First-principles data

* cubic GeRhRuSc in F-43m: r²SCAN shear elastic modulus 100 GPa, Young's modulus 257 GPa, transverse contraction ratio 0.28, theoretical density 9.13 g/cc, inverse volume compressibility 199 GPa, elastic anisotropy index Aᵁ 0.01
* monoclinic Ca2GaPt2Zn3 in Cm: r²SCAN shear elastic modulus 24.3 GPa, Young's modulus 63.4 GPa, transverse contraction ratio 0.30, theoretical density 7.98 g/cc, inverse volume compressibility 47.1 GPa, elastic anisotropy index Aᵁ 2.1